Simulation summary

When an unsupported (111) nanosheet comprising 5 cationic layers of orthorhombic Pca21-ZrO2 (polar c axis, coverage of 5 H2O per 46 Å² on each face) is calculated with LDA on r²SCAN+rVV10 geometries (remark: not checked against measurements), the E(parent bulk) − E(monoclinic P21/c bulk) is 40.1 meV per cation.
When an unsupported (001) nanosheet comprising 4 cationic layers of orthorhombic Pca21-HfO2 (c is the polar axis, no adsorbates, in-plane lattice allowed to relax, areas and surface polarity labels refer to the as-cut slab) is calculated with r²SCAN on r²SCAN+rVV10 geometries (remark: not checked against measurements), the E(parent bulk) − E(monoclinic P21/c bulk) is 61.7 meV per cation.
We ran one-shot HSE06 on r²SCAN+rVV10 orbitals and geometries on an unsupported (001) nanosheet comprising 8 cationic layers of orthorhombic Pca21-Hf0.5Zr0.5O2 (c is the polar axis, cation planes alternate between Hf and Zr, equilibrium in-plane lattice, areas of the original cut, nothing adsorbed, face names follow the as-cut polarization) (remark: not checked against measurements) and found that its E(parent bulk) − E(monoclinic P21/c bulk) is 66.7 meV per cation.